Simulation summary

We ran PBEsol on BaAlBTiO6 in R3 (remark: doubtful: it includes the strain energy of another functional's geometry) and found that its mixing energy relative to BaB2TiO6 and BaAl2TiO6 in the R-3 structure is 69.72 meV/atom.